* (110) RhCo surface (space group P4/mmm), 9.2 Å film: HISS (remark: doubtful: the run may have ended in a false, metastable or unconverged electronic or spin state) DOS within ~0.2 eV of E<sub>F</sub> 0.238 states/eV per atom, spin polarization ratio near the Fermi energy -44.56 %, largest local spin magnetic moment μ<sub>spin</sub> 2.512 Bohr magnetons
* AuCu<sub>3</sub> (space group Pmmm): r2SCAN meta-GGA DOS within ~0.2 eV of E<sub>F</sub> 0.280 states/eV per atom, ⟨v<sub>F</sub>⟩ 9.943 10⁵ m/s
* (010) LaY<sub>2</sub>Ni<sub>4</sub>Zn<sub>2</sub> surface (space group C2/m), 8.2 Å film: r2SCAN meta-GGA DOS within ~0.2 eV of E<sub>F</sub> 0.825 states/eV per atom
* (001) CeRuSn surface (space group C2/m), 14.4 Å film: r²SCAN+rVV10 DOS within ~0.2 eV of E<sub>F</sub> 0.868 states/eV per atom